DFT results

Compound & Space group & Case & Method & Result \\
\hline
Al$_{2}$GaInN$_{4}$ & I$\bar{4}$2m & neutral Ga-on-Al antisite (Ga$_{\mathrm{Al}}$), 32-atom cell, from the pure elements & r²SCAN & defect formation energy 1.91 eV \\
MgLaCu$_{2}$Si$_{2}$ & C2/m & point defect Ag$_{\mathrm{Cu}}$, 1/8 substitution & PBEsol & electronic density of states near the Fermi level (within about 0.4 eV) 0.357 states/eV per atom \\
CaY$_{8}$ & I4/mmm & - & BEEF-vdW & electronic density of states near the Fermi level (within about 0.2 eV) 1.792 states/eV per atom \\
RbScO$_{2}$ & I-42d & (110) facet, thickness t = 6.3 Å & r²SCAN & γ$_{surf}$ 1.06 J m-2 \\